Simulation summary

GdPd2P2 (I4/mmm, No. 139), in the CaPd2P2 lattice
functional: DFT-PBE
lowest optical phonon at the zone centre (negative if imaginary): 71.93 cm⁻¹

B20 CoSi, (111) in-plane biaxial strain of +2.4%
functional: GFN1-xTB (tight binding)
lowest optical phonon at the zone centre (negative if imaginary): 151.3 cm⁻¹

2H-WSe2 (P6_3/mmc, No. 194)
functional: PET-OMAD-S+D3(BJ) (machine-learned potential)
lowest optical phonon at the zone centre (negative if imaginary): 29.65 cm⁻¹

AlBN2 (P3m1, No. 156)
functional: DFT-PBE
lowest optical phonon at the zone centre (negative if imaginary): 304.7 cm⁻¹
mean electronic relative permittivity: 4.904